Computed values

* YIn11N12 [Cmc21], (010) surface: r2SCAN+rVV10 surface energy 1.59 J/m2
* FeMnN2 [P-4m2], (112)-oriented surface: DFT (r2SCAN) surface energy 1.57 J/m2
* D03 Fe3Ni, (110)-oriented surface: DFT (r2SCAN) surface energy 2.34 J/m2
* HfNb3Ti2 [C2/m], (010)-oriented surface: DFT-PBEsol surface energy 2.04 J/m2
* Sr3Mg6Si5 [P63/m], (11-21) surface: DFT (r2SCAN) (remark: may be polar) surface energy 0.87 J/m2
* Al2C5Li2N10Zn [C222_1], (310)-oriented surface: DFT (r2SCAN) (remark: may be polar) surface energy 0.70 J/m2
* ordered K0.25Na2.75AlF6 [R3], (10-14)-oriented surface: DFT (r2SCAN) (remark: perhaps lowered by a distortion) surface energy 0.57 J/m2
* InSbZr6 [Pm-3], (100)-oriented surface: DFT (r2SCAN) surface energy 1.52 J/m2